DFT results

compound & space group & system & functional & remark & result \\
\hline
Cd$_{4}$Hg$_{2}$STe$_{5}$ & P3m1 & [0001] axis strained uniaxially by -2% & LDA & - & energy relative to the unstrained cell 2.272 meV/atom; uniaxial stress, positive in tension -1.096 GPa \\
Ga$_{2}$CS & P3m1 & +3% biaxial strain in (0001), no Poisson relaxation & r²SCAN & - & energy relative to the unstrained cell 24.59 meV/atom; mean in-plane stress, positive in tension 7.604 GPa \\
PbZnO$_{2}$ & P4/nmm & +3% biaxial strain in (001), no Poisson relaxation & PBEsol & - & energy relative to the unstrained cell 21.03 meV/atom; mean in-plane stress, positive in tension 6.334 GPa \\
ordered Cd$_{0.625}$Zn$_{0.375}$S$_{0.125}$Se$_{0.875}$ & R3m & (0001)-plane biaxial strain: -1.2% & Stillinger-Weber (force field) & - & energy relative to the unstrained cell 3.006 meV/atom; mean in-plane stress, positive in tension -1.599 GPa \\
NiAl$_{7}$ & I4/mmm & (001)-plane biaxial strain: +2.4% & PBEsol & doubtful & energy relative to the unstrained cell 11.94 meV/atom \\
PbS2 & I4/mcm & +1% biaxial strain in the (100) plane, other dimensions held & r²SCAN & - & energy relative to the unstrained cell 1.614 meV/atom; mean in-plane stress, positive in tension 1.154 GPa \\
β-Ga$_{2}$O$_{3}$ & - & (001)-plane biaxial strain: +1.5% & PBEsol & - & energy relative to the unstrained cell 4.052 meV/atom; mean in-plane stress, positive in tension 4.892 GPa \\
HfSnS$_{4}$ & Imma & (010)-plane biaxial strain: -1.5% & PBE & - & energy relative to the unstrained cell 3.112 meV/atom; mean in-plane stress, positive in tension -1.362 GPa \\
SrZn2Sb2 & P-3m1 & +3% uniaxial strain along [11-20] & PBEsol & - & energy relative to the unstrained cell 4.761 meV/atom; uniaxial stress, positive in tension 2.024 GPa \\
YSc$_{2}$N$_{3}$ & P-3m1 & (0001)-plane biaxial strain: -2.4% & MACE-MPA-0+D3(BJ) (machine-learned potential) & - & energy relative to the unstrained cell 19.70 meV/atom; mean in-plane stress, positive in tension -11.11 GPa \\
h-BN & - & uniaxial [1-100] strain of +2%, laterally clamped & rev-vdW-DF2 & - & energy relative to the unstrained cell 9.361 meV/atom; uniaxial stress, positive in tension 16.83 GPa \\
CdMnS2 & C2/m & +3% biaxial strain in the (001) plane & PET-OMat-S (machine-learned potential) & - & energy relative to the unstrained cell 14.08 meV/atom; mean in-plane stress, positive in tension 3.800 GPa \\
Ba2TiSnO6 & P4/mmm & +1.5% biaxial strain in the (001) plane & rigid-ion Morse (force field) & - & energy relative to the unstrained cell 4.573 meV/atom; mean in-plane stress, positive in tension 3.547 GPa \\
MnFe$_{2}$Ni$_{3}$ & P4/mmm & (001)-plane biaxial strain: +0.5% & MEAM (force field) & - & energy relative to the unstrained cell 0.551 meV/atom; mean in-plane stress, positive in tension 1.510 GPa \\
Na3As-type Rb3As & P63/mmc & +2% biaxial strain in the (0001) plane & PBE+D4 & - & energy relative to the unstrained cell 3.034 meV/atom; mean in-plane stress, positive in tension 0.487 GPa \\
corundum-type In$_{2}$S$_{3}$ & - & (10-10)-plane biaxial strain: -1% & PBE & - & energy relative to the unstrained cell 1.566 meV/atom; mean in-plane stress, positive in tension -1.005 GPa \\